Simulation summary

At the r2SCAN ΔSCF on r2SCAN+rVV10 geometries level, a C atom (bonded to O and Co, and to Cu of the surface; one of 4 alike) of intact adsorbed dicobalt hexacarbonyl tert-butylacetylene on bare Cu(111) surface (at a coverage of 0.67/nm²) (remark: its lab check passed, but had no case like this; partly dissociated, with a bond stretched by over 18%) shows a core-level C 1s binding energy (from the Fermi level, calibrated to one measured line) of 285.90 eV.